formula  case  theory  remark  RMS deviation of per-atom initial-state C 1s shifts from their mean [eV]
SiO2 on 3C-SiC(001)  mean line of the regular C atoms inside the 3C-SiC in a stack  PBEsol on HSE06 geometries  one small model of the interface  0.06